Compound, Space group, Case, Functional, γ_surf [J/m²]
(10-10)-oriented hcp ruthenium surface, "P6_3/mmc, hexagonal", 14.0 Å thick layer, EAM (force field), 2.93